Computed values

r2SCAN on HSE06 geometries gives the Ta–Ca complex (TaZr–CaZr) in baddeleyite (O$_{2}$Zr) (charge -2, spin 1/2, about C1 symmetry, nucleus: O with 1 Zr at 1.98 Å, 1 Ta at 2.00 Å and 1 Ca at 2.35 Å, 2.0 Å from the atom with the most spin) (remark: the sign means little, as η is near 1) a quadrupole coupling eQVzz/h of ¹⁷O of -1.56 MHz. r2SCAN meta-GGA gives interstitial H (charge -1) in a-InGaZnO$_{4}$ (low density, 5.53 g/cc) (remark: not checked against measurements; a learned potential made the glass; without the cell's charged background, about 0.2 eV higher per unit of positive charge; with the core hole its sign may differ; some sites include a lasting rearrangement of the glass; most sites probably have a lower form) an initial-state O 1s binding-energy shift (averaged over the O within 4 Å of the defect, relative to the same atoms without it, mean over 32 sites) of -0.17 eV, an initial-state O 1s binding-energy shift (averaged over the O within 4 Å of the defect, relative to the same atoms without it, lowest of 32 sites) of -0.27 eV and an initial-state O 1s binding-energy shift (averaged over the O within 4 Å of the defect, relative to the same atoms without it, highest of 32 sites) of 0.04 eV.